DFT-PBEsol gives ErTiSi (P4/nmm) ((110) in-plane biaxial strain of +2.4%) (remark: doubtful: the cells may be in different spin or electronic states, so their differences needn't come from the stated change) a density of states within about 0.2 eV of the Fermi level of 2.601 states/eV per atom, a spin polarisation near the Fermi level of -65.33 % and an energy relative to the unstrained cell of -3.175 meV/atom.